Calculated properties

Compound & Space group & Theory & Remark & Enthalpy of mixing ΔH_mix from the Pc end members TiVO4 and TiTaO4 [meV/atom] \\
\hline
VTaTi2O8 & P1, No. 1 & DFT-r2SCAN & doubtful: it includes the strain energy of another functional's geometry & -75.44 \\